| Compound | Symmetry | Case | Theory | Remark | Result |
|---|---|---|---|---|---|
| HfTi2PdNi3P4 | Pm | -1% biaxial strain in the (001) plane | DFT (r2SCAN) | - | longest distance from Pd to its first shell of neighbours 3.021 Å; strain normal to the (001) plane 0.761 % |
| Fe2PdAl2B2 | #65 | (001)-plane biaxial strain: -2.4% | DFT (PBEsol) | - | longest distance from Pd to its first shell of neighbours 2.879 Å; strain normal to the (001) plane 2.286 % |
| Mg2PtPd3 | #65 | - | DFT (r2SCAN) | - | longest distance from Pd to its first shell of neighbours 2.883 Å |
| TaTiNb5Pd | #71 | uniaxially strained by -1.2% along [100] | DFT (r2SCAN) | - | longest distance from Pd to its first shell of neighbours 2.822 Å; mean transverse strain 0.482 % |
| Co2Pd6Ni | #69 | (001)-plane biaxial strain: +0.75% | DFT (r2SCAN) | - | longest distance from Pd to its first shell of neighbours 2.848 Å; strain normal to the (001) plane -0.949 % |
| PtPd7 | Cmmm | -1.5% uniaxial strain along [001] | DFT (r2SCAN) | - | longest distance from Pd to its first shell of neighbours 2.794 Å; mean transverse strain 0.675 % |
| Sc2PdSi2 | #12 | uniaxially strained by +1.2% along [001] | DFT (r2SCAN) | - | longest distance from Pd to its first shell of neighbours 2.559 Å; mean transverse strain -0.278 % |
| K4NiPdS4 | C2/m | -1.2% biaxial strain in the (001) plane | hybrid DFT (HSE06) | - | longest distance from Pd to its first shell of neighbours 2.367 Å; strain normal to the (001) plane 0.853 % |
| SrPd2In | #51 | (001)-plane biaxial strain: -2% | DFT (r2SCAN) | - | longest distance from Pd to its first shell of neighbours 3.397 Å; strain normal to the (001) plane 1.602 % |
| VFe2Pd6 | #69 | - | DFT (PBEsol) | doubtful | longest distance from Pd to its first shell of neighbours 2.819 Å |
| PtPd3Ni2Si3 | #38 | - | DFT (r2SCAN) | - | longest distance from Pd to its first shell of neighbours 2.890 Å |
| Pt5PdCo6 | #71 | (001)-plane biaxial strain: +1.6% | DFT (PBEsol) | - | longest distance from Pd to its first shell of neighbours 2.667 Å; strain normal to the (001) plane -1.719 % |
| Pd5Zn3 | #65 | (010)-plane biaxial strain: +1.5% | DFT (r2SCAN) | - | longest distance from Pd to its first shell of neighbours 3.060 Å; strain normal to the (010) plane -1.809 % |
| CaCePd2As2 | Pmma | -0.8% uniaxial strain along [001] | DFT (PBEsol) | - | longest distance from Pd to its first shell of neighbours 2.489 Å; mean transverse strain 0.331 % |
| Ba2CuPd3Zn4 | C222 | - | DFT (r2SCAN) | - | longest distance from Pd to its first shell of neighbours 2.575 Å |
| Pd5Ag | #12 | (001)-plane biaxial strain: -2% | DFT (r2SCAN) | - | longest distance from Pd to its first shell of neighbours 2.813 Å; strain normal to the (001) plane 1.849 % |
| Tl2PdF3Br | #38 | - | hybrid DFT (HSE06) | - | longest distance from Pd to its first shell of neighbours 2.014 Å |
| MnPd11 | Immm | +0.8% biaxial strain in the (001) plane | DFT (PBEsol) | not the ground state | longest distance from Pd to its first shell of neighbours 2.786 Å; strain normal to the (001) plane -1.120 % |
| Co3Pd4Ni | #25 | uniaxially strained by +0.5% along [010] | DFT (PBEsol) | - | longest distance from Pd to its first shell of neighbours 2.686 Å; mean transverse strain -0.147 % |
| Fe2PtPd4Ni5 | Pm | +2.25% biaxial strain in the (001) plane | DFT (PBEsol) | - | longest distance from Pd to its first shell of neighbours 2.800 Å; strain normal to the (001) plane -1.925 % |
| Pt2Pd5 | #12 | (001)-plane biaxial strain: -1% | DFT (r2SCAN) | - | longest distance from Pd to its first shell of neighbours 2.822 Å; strain normal to the (001) plane 1.446 % |
| Mn2CoPt2Pd3 | Amm2 | - | DFT (PBEsol) | - | longest distance from Pd to its first shell of neighbours 2.761 Å |
| Pd5Bi | #67 | - | DFT (r2SCAN) | - | longest distance from Pd to its first shell of neighbours 3.039 Å |
| V5Pd | #12 | (001)-plane biaxial strain: -0.75% | DFT (r2SCAN) | - | longest distance from Pd to its first shell of neighbours 3.020 Å; strain normal to the (001) plane 0.712 % |